{"compound": "BeP2Rb4", "space_group": "R-3m", "method": "mBEEF", "electron effective mass m* [m_0]": 0.35}
{"compound": "β-GaS", "space_group": "P6_3/mmc", "method": "rev-vdW-DF2", "electron effective mass m* [m_0]": 0.18}
{"compound": "Al2B4SbPAs4", "space_group": "Cm", "method": "HSE12s", "remark": "doubtful", "electron effective mass m* [m_0]": 0.33}
{"compound": "Br2O2Pb4S", "space_group": "C2/m", "system": "sheet, 1 layer", "method": "HSE06", "electron effective mass m* [m_0]": 0.33}
{"compound": "Br3KSr", "space_group": "Cmcm", "method": "MS-B86bl", "electron effective mass m* [m_0]": 0.39}
{"compound": "Br2Cl4TeTl2", "space_group": "I4/m", "method": "GGA-PBEsol", "electron effective mass m* [m_0]": 0.72}
{"compound": "Ge2S8SiSn", "space_group": "P-4", "method": "r²SCAN", "electron effective mass m* [m_0]": 0.96}
{"compound": "Ir2NbSb2Y", "space_group": "Pmn2_1", "method": "HSE06", "electron effective mass m* [m_0]": 0.70}
{"compound": "Ge2Pd2S4SeTe", "space_group": "Cm", "method": "r2SCAN+rVV10", "remark": "doubtful: two programs disagree under rev-vdW-DF2", "electron effective mass m* [m_0]": 0.37}
{"compound": "Br2Cs3ORb", "space_group": "Immm", "method": "GGA-PBEsol", "electron effective mass m* [m_0]": 0.37}
{"compound": "Al2Mg2S3Te2", "space_group": "P-3m1", "method": "SCAN+rVV10", "electron effective mass m* [m_0]": 0.34}
{"compound": "Cs2GeF2Cl4", "space_group": "I4/mmm", "method": "LDA", "electron effective mass m* [m_0]": 0.80}
{"compound": "Cd2S5Sn3", "space_group": "C2/m", "method": "MS-PBEl", "remark": "doubtful: the gap is so narrow that the bands may be inverted", "electron effective mass m* [m_0]": 0.26}
{"compound": "Ba2Ca2SbBiS", "space_group": "I4mm", "method": "rSCAN", "electron effective mass m* [m_0]": 0.22}
{"compound": "InSbSSe2", "space_group": "P3m1", "system": "sheet, 2 layers", "method": "LDA", "electron effective mass m* [m_0]": 0.20}
{"compound": "BiBrSe", "space_group": "P3m1", "system": "sheet, 1 layer", "method": "LDA", "electron effective mass m* [m_0]": 0.19}
{"compound": "FLaO3Se", "space_group": "P-1", "method": "TM", "electron effective mass m* [m_0]": 2.57}
{"compound": "BaBi4O12Sr", "space_group": "C2/m", "method": "r2SCAN+rVV10", "electron effective mass m* [m_0]": 0.42}
{"compound": "C3LuN6Sc", "space_group": "R3", "method": "TASK", "remark": "doubtful", "electron effective mass m* [m_0]": 1.24}
{"compound": "CdZn2Se2Te", "space_group": "P3m1", "method": "SCAN+rVV10", "electron effective mass m* [m_0]": 0.09}
{"compound": "AsKLi2", "space_group": "R-3m", "method": "rev-vdW-DF2", "electron effective mass m* [m_0]": 0.16}
{"compound": "HfSe4Te", "space_group": "P2/m", "system": "sheet, 4 layers", "method": "HSE06+D3(BJ)", "electron effective mass m* [m_0]": 0.16}
{"compound": "Li2S3Si", "space_group": "Cmc2_1", "method": "HSE06", "electron effective mass m* [m_0]": 0.55}
{"compound": "LiO12Sr4Ta3", "space_group": "Im-3m", "method": "mBEEF", "electron effective mass m* [m_0]": 0.78}